First-principles data

BeP2N4 (space group R-3) was studied in r²SCAN + SOC, where its r2SCAN-calculated gap including spin-orbit effects equals 4.72 eV.
Within r²SCAN+rVV10, Cs4ThNp3Se8 (space group R-3m) is found to have an average volume per atom of 34 Å³ per atom.
COS (carbon oxysulfide) (space group R3m) was studied in r²SCAN+rVV10, where its electron density-of-states effective mass equals 7.1 m_0, its electron effective density of states (Nc) at 300 K equals 4.8e+20 per cm³, its energy separation to the next conduction band equals 0.00 eV, its hole effective mass equals 3.7 m_0, its hole DOS effective mass equals 7.7 m_0 and its valence band effective density of states Nv at 300 K equals 5.3e+20 per cm³.
K2MgPa2Se6 (space group C2/m) was studied in r²SCAN+rVV10, where its K-site Vzz equals -1.42 ×10²¹ V/m², its potassium electric field gradient (EFG) asymmetry parameter equals 0.04, its K quadrupolar coupling constant CQ (absolute value) equals 2.08 MHz, its highest K NQR frequency equals 1.04 MHz, its Mg-site Vzz equals -0.37 ×10²¹ V/m² and its magnesium electric field gradient (EFG) asymmetry parameter equals 0.18.
TlBaSCl (space group R3m) was studied in r²SCAN+rVV10 shifted to the HSE06 gap, where its ordinary-ray index of refraction at a wavelength of 589 nm equals 2.25 and its refractive index n in the crystallographic c direction at λ = 589 nm equals 2.21.
Within r²SCAN+rVV10, LaFeP (space group P4/nmm) is found to have an ε2 at 0.5 eV excluding the intraband (Drude) term of 20, an ε2 at 0.75 eV excluding the intraband (Drude) term of 27, an ε2 at 1 eV excluding the intraband (Drude) term of 28, an ε2 at 1.25 eV excluding the intraband (Drude) term of 32, an ε2 at 1.5 eV excluding the intraband (Drude) term of 29 and an ε2 at 2 eV excluding the intraband (Drude) term of 16.
Within r²SCAN+rVV10, Li2Ca3Br8 (space group Cmce) is found to have a Li–Br nearest-neighbor distance of 2.51 Å and a Ca–Br nearest-neighbor distance of 2.83 Å.
Within r2SCAN, LaPd4Cu2 (space group I4/mmm) is found to have a La-site Vzz of -5.59 ×10²¹ V/m², a lanthanum electric field gradient (EFG) asymmetry parameter of 0.00, a La quadrupolar coupling constant CQ (absolute value) of 27.9 MHz, a highest La NQR frequency of 5.97 MHz, a Pd-site Vzz of 10.6 ×10²¹ V/m² and a palladium electric field gradient (EFG) asymmetry parameter of 0.24.
Within r²SCAN + SOC, KPb2LaBr8 (space group P2/m) is found to have a spin splitting of the valence band of 0.00 meV, a valence-band spin-splitting coefficient α of 0.00 eV Å, a conduction-electron spin splitting of 0.00 meV and a conduction-band spin-splitting coefficient α of 0.00 eV Å.
Within r2SCAN, Cs2Ti6O13 (space group C2/m) is found to have an effective mass of electrons of 4.10 m_0.
Within r2SCAN, Ta2NbW (space group Fm-3m) is found to have a Bader volume averaged over Ta sites of 16.4 Å^3, a Bader volume averaged over Nb sites of 15.8 Å^3 and a Bader volume averaged over W sites of 20.8 Å^3.
Within r2SCAN, BaCu(SeO3)2 (space group Pmn21) is found to have a valence band effective density of states Nv at 300 K of 2.5e+20 per cm³, an energy offset ΔE to the next same-spin valence band of 0.00 eV and a separation of the valence-band edges of the two spin channels of 0.11 eV.